DFT results

formula; symmetry; system; theory; result
ordered Cs0.5K1.5MgPb; Pm; Na atom occupying a Mg lattice site, on 1 of 8 sublattice sites; r²SCAN; "lattice constant a 7.122 Å; lattice constant b 6.679 Å; lattice constant c 7.442 Å; mean distance from the doped site to its 2 nearest neighbours 3.057 Å; change in volume per atom 1.022 %"
(110)-oriented Ti4Nb4Ir surface; I4/mmm; 13.6 Å thick; GGA-PBEsol; surface energy 2.29 J/m2